{"compound": "zinc-blende GaAs", "space_group": "F-43m", "system": "Ge on As's site, charge -1", "method": "r2SCAN", "Ge self-force constant (same in all directions) [eV/Å²]": 12.6}
{"compound": "ZnInGaO₄ (indium gallium zinc oxide)", "space_group": "R3m", "system": "Ge-on-In substitution, ordered model, charge +1", "method": "HSE06", "remark": "its small supercell probably lowers the symmetry", "on-site force constant of Ge along the softest direction [eV/Å²]": 17.2, "on-site force constant of Ge along the intermediate principal axis [eV/Å²]": 23.3, "on-site spring constant k_max of germanium in the direction of greatest stiffness [eV/Å²]": 23.3}